{"compound": "amorphous oxide with a metal composition of In:Ga:Zn = 3:1:2", "system": "Ga atom (neighbours O at 1.89, 1.92, 1.95, 2.00 and 2.11 Å; nearest metal Zn at 2.81 Å; 4.25 Å from the defect) at interstitial H (charge 0; as H on metal; nearest metals Zn at 1.7 Å, Zn at 1.9 Å, Zn at 2.7 Å, In at 3.0 Å and Zn at 3.1 Å)", "method": "LAK on r2SCAN geometries", "remark": "a learned potential made the glass; the structure isn't a minimum in HSE06; the isotropic part lacks core polarization; this form is never the stable one in HSE06", "⁶⁹Ga isotropic hyperfine coupling constant [MHz]": 28.9, "⁶⁹Ga hyperfine tensor principal component with the smallest absolute value [MHz]": 25.1, "principal ⁶⁹Ga hyperfine coupling constant of intermediate magnitude [MHz]": 26.3, "largest-magnitude principal value of the ⁶⁹Ga hyperfine tensor [MHz]": 35.3}